| compound | symmetry | functional | result |
|---|---|---|---|
| NiCa2Sr | Cmcm, orthorhombic | r²SCAN+rVV10 | states at the Fermi level per eV per atom of its element (Sr 4d) 0.58; states at the Fermi level per eV per atom of its element (Ca 3d) 0.34; states at the Fermi level per eV per atom of its element (Ni 3d) 0.23 |
| GaNb4GeC2 | P-6m2, hexagonal | r2SCAN meta-GGA | states at the Fermi level per eV per atom of its element (Nb 4d) 0.50; states at the Fermi level per eV per atom of its element (Ga 4s) 0.028; states at the Fermi level per eV per atom of its element (Ga 4p) 0.16; states at the Fermi level per eV per atom of its element (Ge 4s) 0.032; states at the Fermi level per eV per atom of its element (Ge 4p) 0.29; states at the Fermi level per eV per atom of its element (C 2p) 0.083 |
| Ga2PtRu | P4/mmm, tetragonal | r2SCAN meta-GGA | states at the Fermi level per eV per atom of its element (Ru 4d) 0.49; states at the Fermi level per eV per atom of its element (Pt 5d) 0.11; states at the Fermi level per eV per atom of its element (Ga 4s) 0.062; states at the Fermi level per eV per atom of its element (Ga 4p) 0.10 |
| Ga3Pt2Rh3 | Immm, orthorhombic | r2SCAN meta-GGA | states at the Fermi level per eV per atom of its element (Rh 4d) 0.93; states at the Fermi level per eV per atom of its element (Pt 5d) 0.70; states at the Fermi level per eV per atom of its element (Ga 4s) 0.038; states at the Fermi level per eV per atom of its element (Ga 4p) 0.14 |
| RhMg2CaBa | P4/mmm, tetragonal | r2SCAN meta-GGA | states at the Fermi level per eV per atom of its element (Ba 5d) 1.13; states at the Fermi level per eV per atom of its element (Ca 3d) 0.41; states at the Fermi level per eV per atom of its element (Rh 4d) 0.21 |
| TiCuSr2Se5 | Cmc21, orthorhombic | r2SCAN meta-GGA | states at the Fermi level per eV per atom of its element (Sr 4d) 0.059; states at the Fermi level per eV per atom of its element (Cu 3d) 0.71; states at the Fermi level per eV per atom of its element (Ti 3d) 0.36; states at the Fermi level per eV per atom of its element (Se 4p) 0.55 |
| InAu4Ag4 | I4/mmm, tetragonal | r2SCAN meta-GGA | states at the Fermi level per eV per atom of its element (Ag 4d) 0.047; states at the Fermi level per eV per atom of its element (Au 5d) 0.079; states at the Fermi level per eV per atom of its element (In 5s) 0.14; states at the Fermi level per eV per atom of its element (In 5p) 0.49 |
| Rh4YCaGe4 | P4/mmm, tetragonal | r2SCAN meta-GGA | states at the Fermi level per eV per atom of its element (Ca 3d) 0.24; states at the Fermi level per eV per atom of its element (Y 4d) 0.86; states at the Fermi level per eV per atom of its element (Rh 4d) 0.39; states at the Fermi level per eV per atom of its element (Ge 4s) 0.031; states at the Fermi level per eV per atom of its element (Ge 4p) 0.22 |
| PtCu4Au3 | I4/mmm | r2SCAN meta-GGA | states at the Fermi level per eV per atom of its element (Pt 5d) 0.25; states at the Fermi level per eV per atom of its element (Cu 3d) 0.11; states at the Fermi level per eV per atom of its element (Au 5d) 0.065 |
| GaAg2Ca2 | Immm, orthorhombic | r2SCAN meta-GGA | states at the Fermi level per eV per atom of its element (Ca 3d) 0.33; states at the Fermi level per eV per atom of its element (Ag 4d) 0.045; states at the Fermi level per eV per atom of its element (Ga 4s) 0.030; states at the Fermi level per eV per atom of its element (Ga 4p) 0.76 |
| Al6RuNi5 | Cmmm, orthorhombic | r2SCAN meta-GGA | states at the Fermi level per eV per atom of its element (Ni 3d) 0.52; states at the Fermi level per eV per atom of its element (Ru 4d) 0.71; states at the Fermi level per eV per atom of its element (Al 3p) 0.23 |
| Cu2BiBa2S5 | C2/m, monoclinic | r2SCAN meta-GGA | states at the Fermi level per eV per atom of its element (Ba 5d) 0.081; states at the Fermi level per eV per atom of its element (Bi 6s) 0.021; states at the Fermi level per eV per atom of its element (Bi 6p) 0.007; states at the Fermi level per eV per atom of its element (Cu 3d) 0.85; states at the Fermi level per eV per atom of its element (S 3p) 0.49 |
| CoSc4Ge8 | Pmm2, orthorhombic | r2SCAN meta-GGA | states at the Fermi level per eV per atom of its element (Sc 3d) 0.52; states at the Fermi level per eV per atom of its element (Co 3d) 0.91; states at the Fermi level per eV per atom of its element (Ge 4s) 0.031; states at the Fermi level per eV per atom of its element (Ge 4p) 0.25 |
| SnPd4Ca2Sb3 | P-4m2, tetragonal | r2SCAN meta-GGA | states at the Fermi level per eV per atom of its element (Ca 3d) 0.34; states at the Fermi level per eV per atom of its element (Pd 4d) 0.33; states at the Fermi level per eV per atom of its element (Sn 5s) 0.16; states at the Fermi level per eV per atom of its element (Sn 5p) 0.41; states at the Fermi level per eV per atom of its element (Sb 5s) 0.060; states at the Fermi level per eV per atom of its element (Sb 5p) 0.59 |
| TiNiSi-type CoMnSi | - | r2SCAN meta-GGA | states at the Fermi level per eV per atom of its element (Mn 3d) 0.22; states at the Fermi level per eV per atom of its element (Co 3d) 0.24; states at the Fermi level per eV per atom of its element (Si 3p) 0.12 |
| RaCr5Se8 | C2/m | r2SCAN meta-GGA | states at the Fermi level per eV per atom of its element (Ra 6d) 0.10; states at the Fermi level per eV per atom of its element (Cr 3d) 0.53; states at the Fermi level per eV per atom of its element (Se 4p) 0.18 |
| Al3Pd2Ba2 | C2/m, monoclinic | r2SCAN meta-GGA | states at the Fermi level per eV per atom of its element (Ba 5d) 0.67; states at the Fermi level per eV per atom of its element (Pd 4d) 0.21; states at the Fermi level per eV per atom of its element (Al 3p) 0.56 |
| MoFe2Si | P4/mmm, tetragonal | r2SCAN meta-GGA | states at the Fermi level per eV per atom of its element (Fe 3d) 0.27; states at the Fermi level per eV per atom of its element (Mo 4d) 0.27; states at the Fermi level per eV per atom of its element (Si 3p) 0.070 |
| Rh3Mg | I4/mmm, tetragonal | r2SCAN meta-GGA | states at the Fermi level per eV per atom of its element (Rh 4d) 0.81 |
| Fe7Zr4Ge6 | Im-3m, cubic | r2SCAN meta-GGA | states at the Fermi level per eV per atom of its element (Zr 4d) 0.28; states at the Fermi level per eV per atom of its element (Fe 3d) 0.57; states at the Fermi level per eV per atom of its element (Ge 4s) 0.009; states at the Fermi level per eV per atom of its element (Ge 4p) 0.12 |
| Ni3Fe2La | P6/mmm, hexagonal | r2SCAN meta-GGA | states at the Fermi level per eV per atom of its element (La 5d) 0.51; states at the Fermi level per eV per atom of its element (La 4f) 0.058; states at the Fermi level per eV per atom of its element (Fe 3d) 0.30; states at the Fermi level per eV per atom of its element (Ni 3d) 0.25 |
| TiRh3Sr8O16 | I-42m, tetragonal | r2SCAN meta-GGA | states at the Fermi level per eV per atom of its element (Sr 4d) 0.041; states at the Fermi level per eV per atom of its element (Rh 4d) 1.67; states at the Fermi level per eV per atom of its element (Ti 3d) 0.040; states at the Fermi level per eV per atom of its element (O 2p) 0.21 |
| BiZn2Au10 | Fmmm, orthorhombic | r2SCAN meta-GGA | states at the Fermi level per eV per atom of its element (Au 5d) 0.085; states at the Fermi level per eV per atom of its element (Zn 3d) 0.006; states at the Fermi level per eV per atom of its element (Bi 6s) 0.008; states at the Fermi level per eV per atom of its element (Bi 6p) 0.99 |
| PtMoV2 | P4/mmm, tetragonal | r2SCAN meta-GGA | states at the Fermi level per eV per atom of its element (V 3d) 1.23; states at the Fermi level per eV per atom of its element (Mo 4d) 0.25; states at the Fermi level per eV per atom of its element (Pt 5d) 0.42 |